{"compound": "AlNi", "space_group": "Pm-3m, #221", "system": "Nb_Ni", "method": "DFT (r2SCAN)", "remark": "not checked against measurements", "formation energy above that of the most favorable Nb site, at the Ni-rich extreme where the formation energy of a native defect falls to zero [eV]": 2.28, "formation energy above that of the most favorable Nb site, at the Al-rich extreme where the formation energy of a native defect falls to zero [eV]": 0.22, "formation energy relative to the most stable Nb site, at the midpoint of the chemical potential range [eV]": 1.25}